DFT results

| Compound | Space group | System | Method | Remark | Surface energy per unit area [J/m2] |
|---|---|---|---|---|---|
| Ru2PtNi | Cm | (010) surface, 6.6 Å film | DFT (r2SCAN) | doubtful: it includes the strain energy of another functional's geometry | 2.68 |
| trigonal europium aluminum silicide (EuAl₂Si₂) | P3̄m1 | (112̄0) surface, 4.2 Å film | PET-OMat-S (machine-learned potential) | - | 0.84 |
| tetragonal intermetallic FeCoMnNi | P4mm | (110) surface, 8.2 Å film | DFT (PBEsol) | doubtful: it includes the strain energy of another functional's geometry | 2.65 |
| orthorhombic titanium nickel germanide (TiNiGe₂) | Pmn2₁ | (100) surface, 5.8 Å film | SevenNet-0 (machine-learned potential) | - | 1.08 |